Calculated properties

the gas-phase reaction AlMe2(NHtBu) → AlMe2(NH2) + Me2C=CH2
functional: PBE0-D3(BJ)
remark: not checked against measurements
enthalpy change of the reaction at 298 K: 63.1 kJ/mol
entropy change of the reaction at 298 K and 1 bar: 180 J/(mol K)